DFT results

* Ru-for-Al substitution at the Σ5 (310)[001] symmetric tilt grain boundary in RuAl of CsCl type, 1 antisite/0.84 nm²: RPBE (remark: not checked against measurements) solute segregation energy to the energetically preferred site from a substitutional site in bulk RuAl (negative if bound) -0.65 eV